trigonal TaNbCN (space group P3m1, trigonal) (ε_[0001] = +0.75%, uniaxial) was studied in DFT (PBEsol), where its mean transverse strain equals -0.326 %.

rhombohedral GeSi₇C₈ (space group R3m, rhombohedral) was studied in PET-OMAD-S (machine-learned potential), where its shear modulus (Hill average) equals 169.3 GPa, its Young's modulus (Hill average) equals 399.8 GPa, its elastic constant C11 equals 454.6 GPa, its elastic constant C12 equals 110.8 GPa, its elastic constant C13 equals 60.69 GPa and its elastic constant C33 equals 503.6 GPa.